Computed values

formula; system; functional; result
Be-doped rocksalt Zn0.67Mg0.33O with 4.17% of the cation sites substituted; stress-free, one quasi-random Zn30Mg16Be2O48 cell; r2SCAN+rVV10; "Q_Bader(Zn), mean 1.32 e; Q_Bader(Mg), mean 1.75 e; Q_Bader(Be), mean 1.76 e; Q_Bader(O), mean -1.48 e"
sphalerite-type Zn0.67Mg0.33O with Si occupying 4.17% of the cation sublattice and compensating vacancies occupying 4.17% of it; stress-free, one quasi-random Zn28Mg16Si2O48 cell; r2SCAN+rVV10; "Q_Bader(Zn), mean 1.27 e; Q_Bader(Mg), mean 1.73 e; Q_Bader(Si), mean 3.30 e; Q_Bader(O), mean -1.46 e"
sphalerite-type ZnO with Zr occupying 2.08% of the cation sublattice and compensating vacancies occupying 2.08% of it; stress-free, one quasi-random Zn46ZrO48 cell; r2SCAN+rVV10; "Q_Bader(Zn), mean 1.28 e; Q_Bader(Zr), mean 2.51 e; Q_Bader(O), mean -1.28 e"